Simulation summary

When Sr2Pt3O9 in #197 (at 600 kelvin) is calculated with DFT-r2SCAN, the cutoff frequency for 50% of the phonon heat transport in 100 nm grains is 46 1/cm and the cutoff frequency for 90% of the phonon heat transport in 100 nm grains is 149 1/cm. When electrons in Mg5CdO6 in C2/m is calculated with r2SCAN + spin-orbit coupling, the absolute Seebeck coefficient S(T = 900 K) at doping level N = 1e+18 cm⁻³ is -500 uV/K, the absolute Seebeck coefficient S(T = 900 K) at doping level N = 1e+19 cm⁻³ is -304 uV/K and the absolute Seebeck coefficient S(T = 900 K) at doping level N = 1e+20 cm⁻³ is -130 uV/K. We ran DFT-r2SCAN on MnFeOTe in #11 (at 300 kelvin) and found that its median vg (heat carriers, highest-κ direction) is 1.6 km s⁻¹ and its median τph (heat carriers, highest-κ direction) is 6.1 ps. We ran HSE06 + spin-orbit coupling on MoAl5 in #182 and found that its intrinsic charge-carrier density (ni, 300 K) is 2.7e+21 cm^-3, its intrinsic charge-carrier density (ni, 600 K) is 2.8e+21 cm^-3 and its intrinsic charge-carrier density (ni, 900 K) is 2.8e+21 cm^-3. When p-type transport in MgZn(SO4)2 in #14 is calculated with r2SCAN + spin-orbit coupling, the absolute Seebeck coefficient S(T = 600 K) at doping level N = 1e+18 cm⁻³ is 832 uV/K, the absolute Seebeck coefficient S(T = 600 K) at doping level N = 1e+19 cm⁻³ is 634 uV/K, the absolute Seebeck coefficient S(T = 600 K) at doping level N = 1e+20 cm⁻³ is 435 uV/K and the absolute Seebeck coefficient S(T = 600 K) at doping level N = 1e+21 cm⁻³ is 236 uV/K. We ran r2SCAN+rVV10 on Ba4Ga4SnSe12 in #114 (at 300 kelvin) and found that its lattice thermal conductivity along the a axis within a single 100 nm grain is 0.59 W/m·K, its single-grain lattice thermal conductivity κl (b axis, 100 nm grain) is 0.59 W/m·K and its lattice thermal conductivity κL of an individual 100 nm crystallite along the c axis is 1.1 W/m·K. When holes in Cs2BeF4 in Pnma is calculated with r2SCAN + spin-orbit coupling (remark: The holes are so heavy that they may hop rather than move in bands, which the calculation assumes), the absolute Seebeck coefficient S(T = 600 K) at doping level N = 1e+18 cm⁻³ is 839 uV/K, the absolute Seebeck coefficient S(T = 600 K) at doping level N = 1e+19 cm⁻³ is 641 uV/K, the absolute Seebeck coefficient S(T = 600 K) at doping level N = 1e+20 cm⁻³ is 442 uV/K and the absolute Seebeck coefficient S(T = 600 K) at doping level N = 1e+21 cm⁻³ is 244 uV/K. When Cu2Al2Se3S in #5 is calculated with DFT-r2SCAN, the volume is 20.7 Å^3/atom. We ran DFT-r2SCAN on D019 Mn3Ga in P63/mmc (at 300 K) (remark: metallic, and in good metals electrons carry most of the heat; the lattice part leaves out scattering by electrons, so may be too high) and found that its κph is 13 W/m·K, its lattice thermal conductivity without isotope scattering is 13 W/m·K, its polycrystalline lattice thermal conductivity (100 nm grain size) is 10 W/m·K, its lattice thermal diffusivity is 4.6 mm²/s, its volumetric heat capacity at constant volume is 2.70 MJ/(m³ K) and its heat-capacity-weighted anharmonic phonon linewidth as a percentage of frequency is 0.76. When p-type transport in Ag5BiSe4 in #71 is calculated with HSE06 + spin-orbit coupling, the maximum power factor per unit relaxation time (PF/τ) at 300 K is 27 ×10¹⁰ W/(m K² s), the maximum power factor per unit relaxation time (PF/τ) at 600 K is 50 ×10¹⁰ W/(m K² s) and the maximum power factor per unit relaxation time (PF/τ) at 900 K is 63 ×10¹⁰ W/(m K² s). When Cu2ScInO4 in P-3m1 (at 300 K) is calculated with DFT-r2SCAN, the size of cubic forces relative to harmonic forces in per cent for classical thermal motion is 20, the percentage share of four-phonon interactions in the scattering of heat-conducting phonons is 9 and the Wigner coherence term as a percentage of total κL is 1. We ran r2SCAN + spin-orbit coupling on indium triphosphide in #166 (remark: The undoped crystal's own electrons and holes change the coefficient by 10 μV/K or more up to 10²¹ per cm³ at 300 K, up to 10²¹ at 600 K and up to 10²¹ at 900 K, and the second set's often at heavier doping and lower temperature too. Those values hang on the overlap, and on giving electrons and holes the same relaxation time. r2SCAN can close a real gap. HSE06 gives these bands no gap) and found that its ratio of electrical conductivity to relaxation time at 300 K without doping is 61 ×10¹⁸ per Ω m s, its ratio of electrical conductivity to relaxation time at 600 K without doping is 64 ×10¹⁸ per Ω m s and its ratio of electrical conductivity to relaxation time at 900 K without doping is 68 ×10¹⁸ per Ω m s.